{"compound": "a-InGaZnO4 (cooling rate 3 K/ps)", "system": "O atom (neighbours Ga at 1.85 Å (which has 5 O), Zn at 1.92 Å (4 O), In at 2.22 Å (6 O)), defect-free, quenched sample 5, 1 eV broadening, energy scale calibrated to ZnO's measured peak", "method": "LAK with a full core hole on r2SCAN geometries", "remark": "not checked against measurements; a learned potential made the glass", "O K-edge absorption cross section at the 1st of 3 peaks [Mb]": 1.42, "O K-edge absorption cross section at the 2nd of 3 peaks [Mb]": 0.72, "oxygen K-edge X-ray absorption cross section at peak 3 of 3 [Mb]": 0.42}
{"compound": "amorphous In-Ga oxide (In:Ga = 1:2)", "system": "O atom (neighbours Ga at 1.86 Å (which has 6 O), Ga at 1.96 Å (6 O), In at 2.10 Å (6 O), Ga at 2.16 Å (5 O)), defect-free, quenched sample 1, 1 eV broadening, energy scale calibrated to ZnO's measured peak", "method": "LAK with a full core hole on r2SCAN geometries", "remark": "not checked against measurements; a learned potential made the glass", "O K-edge absorption cross section at the 1st of 3 peaks [Mb]": 0.84, "O K-edge absorption cross section at the 2nd of 3 peaks [Mb]": 0.91, "oxygen K-edge X-ray absorption cross section at peak 3 of 3 [Mb]": 0.67}
{"compound": "amorphous gallium-zinc oxide (5:1 Ga:Zn)", "system": "O atom (neighbours Ga at 1.86 Å (which has 5 O), Zn at 1.96 Å (5 O), Zn at 1.97 Å (4 O), Ga at 2.14 Å (5 O)), defect-free, quenched sample 1, 1 eV broadening, energy scale calibrated to ZnO's measured peak", "method": "LAK with a full core hole on r2SCAN geometries", "remark": "not checked against measurements; a learned potential made the glass", "O K-edge absorption cross section at the 1st of 3 peaks [Mb]": 1.16, "O K-edge absorption cross section at the 2nd of 3 peaks [Mb]": 0.86, "oxygen K-edge X-ray absorption cross section at peak 3 of 3 [Mb]": 0.73}